DFT results

Compound; System; Functional; Remark; Smallest pseudocubic lattice constant [Å]; Second-longest pseudocubic lattice parameter [Å]; Longest pseudocubic lattice parameter [Å]
P42/nmc-phase Hf0.5Zr0.5O2 whose cation sites are 6.25% Y and whose O sites are 1.56% vacant, the vacancies compensating the dopant; polar-phase (111) in-plane lattice, ε∥ = -2%, this phase in its lowest-energy epitaxial orientation, single quasirandom Hf15Zr15Y2O63 supercell; LDA; "not checked against measurements; the tetragonal cell is distorted, and is tetragonal only on average"; 5.017; 5.026; 5.108
tetragonal (P42/nmc) ZrO2 with Ga on 3.12% of the cation sites and Nb on 3.12% of the cation sites; stress-free, one quasi-random Zr30GaNbO64 cell; LDA; not checked against measurements; 5.022; 5.029; 5.109
P42/nmc-phase HfO2 whose cation sites are 12.5% Sc and whose O sites are 3.12% vacant, the vacancies compensating the dopant; polar-phase (111) in-plane lattice, ε∥ = 0%, this phase in its lowest-energy epitaxial orientation, single quasirandom Hf28Sc4O62 supercell; PBEsol; "not checked against measurements; the tetragonal cell is distorted, and is tetragonal only on average"; 5.062; 5.065; 5.141
antipolar orthorhombic Hf0.5Zr0.5O2 (space group Pbca) with substitutional aluminum at 6.25% of cation sites, charge-compensating vacancies at 1.56% of O sites and uncompensated vacancies at another 1.56% of O sites; stress-free, Hf15Zr15Al2O62 SQS supercell, one configuration; PBEsol; not checked against measurements; 4.989; 5.040; 5.203
tetragonal (P42/nmc) HfO2 with La on 6.25% of the cation sites, Y on 6.25% of the cation sites and compensating vacancies on 3.12% of the O sites; stress-free, one quasi-random Hf28La2Y2O62 cell; r2SCAN+rVV10; "not checked against measurements; the tetragonal cell is distorted, and is tetragonal only on average"; 5.115; 5.117; 5.161
monoclinic (P21/c) ZrO2 with Ca on 3.12% of the cation sites, compensating vacancies on 1.56% of the O sites and uncompensated vacancies on 3.12% of the O sites; stress-free, one quasi-random Zr31CaO61 cell; r2SCAN; "not checked against measurements; only r2SCAN+rVV10 found the lowest electronic state"; 5.157; 5.222; 5.327
tetragonal (P42/nmc) ZrO2 with Si on 12.5% of the cation sites, with the dopants clustered on neighbouring sites; stress-free, Zr28Si4O64 cell; LDA; "not checked against measurements; the tetragonal cell is distorted, and is tetragonal only on average"; 4.998; 5.015; 5.096
HfO2, tetragonal, S.G. P42/nmc, cation sites 3.12% Y and 3.12% Ta; stress-free, Hf30YTaO64 SQS supercell, one configuration; r2SCAN; "not checked against measurements; the tetragonal cell has distorted in this method"; 5.071; 5.078; 5.212
monoclinic HfO2, space group P21/c, doped with strontium (6.25% of cation sites) and containing 3.12% compensating oxygen vacancies; polar-phase (111) in-plane lattice, ε∥ = 0%, this phase in its lowest-energy epitaxial orientation, single quasirandom Hf30Sr2O62 supercell; PBEsol; "not checked against measurements; the monoclinic phase is strongly distorted"; 5.085; 5.181; 5.386
monoclinic ZrO2, space group P21/c, doped with lutetium (18.8% of cation sites) and containing 4.69% compensating oxygen vacancies; stress-free, Zr26Lu6O61 SQS supercell, one configuration; r2SCAN+rVV10; "not checked against measurements; the monoclinic phase is strongly distorted"; 5.187; 5.188; 5.325
monoclinic HfO2 (P21/c) alloyed with Sc and Nb at 6.25% and 6.25% of the metal sites, respectively; stress-free, Hf28Sc2Nb2O64 SQS supercell, one configuration; r2SCAN; not checked against measurements; 5.101; 5.171; 5.285
antipolar Pbca-HfO2 with 6.25% of the host cations replaced by carbon; stress-free, Hf30C2O64 SQS supercell, one configuration; LDA; not checked against measurements; 4.964; 5.010; 5.164